Crystal  Case  Method  Remark  Intensity-weighted mean harmonic frequency [1/cm]
amorphous SiO₂ with a surface OH density of 4.1 nm⁻²  band of the symmetric C-H stretch of CH3 bonded to Si (2 modes per cell) at the reacting site after the step O-H* + SiMe3(OMe) → O-SiMe2(OMe)* + CH4, cell area 1.5 nm²  rev-vdW-DF2  such values missed their lab check in r2SCAN+rVV10; one small patch, and a learned potential made the glass; the product may have lower forms  2947